Simulation summary

- tellurium-doped Hf₀.₅Zr₀.₅O₂ in the polar Pca2_1 phase, Te on 3.12% of cation sites, zero stress, one Zr₁₆Hf₁₅TeO₆₄ SQS supercell, best unconstrained minimum-energy path found for switching 32 f.u.: r²SCAN+rVV10 transition-state cell volume normalised by the number of cation sites 33.41 Å³, theoretical VBM–CBM gap (at the transition state) 3.6 eV
- CH₃NH₂* ⟶ CH₃NH* + H* at the Si-terminated (011) facet of IrSi (lattice constants b < a < c): rev-vdW-DF2 (remark: not checked against measurements) reaction energy with each species adsorbed separately 0.10 eV
- gas-phase unimolecular decomposition of the YOF cation to YO + F⁺: ωB97M-V//ωB97X-D3(BJ) (remark: not checked against measurements) dissociation energy at 0 K 14.98 eV
- In-Ga-Zn oxide (amorphous, 4:1:1 metal atomic ratio), O atom (bonded to 3 In and 1 Zn at 2.07 to 2.20 Å), quenched sample no. 4, free of defects: LAK on r²SCAN geometries (remark: such values missed their lab check; a learned potential made the glass) NQCC C_Q for ¹⁷O -2.66 MHz
- two-atom system of uncharged O and Au in free space, lowest-energy electronic solution found, vs. two non-interacting atoms: scalar-relativistic MP2 (remark: not checked against measurements) potential energy of interaction with the atoms 1.8 Å apart -1.802 eV
- densified non-crystalline SiO₂, one Xe atom, most stable location in one simulation box, center-to-nearest-atom distance in undisturbed glass: 2.69 Å, shortest contact: Xe···O 3.01 Å: PBE0-D3(BJ) on r²SCAN+rVV10 geometries (remark: not checked against measurements; the glass is a bond-switching model) solution energy E_sol (gas-phase reference, negative = bound) 0.67 eV
- surface-hydroxylated bixbyite In₂O₃(111) (3.4 × 10¹⁴ bridging OH/cm²) after HF uptake of 3.4 × 10¹⁴ cm⁻², 1.78 nm² surface cell: HSE06//r²SCAN+rVV10 (remark: a rebuilt layer, which a real surface needn't reach) VBM of the upper half of the slab vs. vacuum -8.12 eV, LUMO level of the upper half of the slab relative to vacuum -5.18 eV
- wurtzite BeO (P63mc), interstitial H, charge -1, C3v symmetry, local vibrational mode: the highest of 2, 2-fold degenerate: PBEsol at r²SCAN's lattice mode frequency (harmonic) 2006 1/cm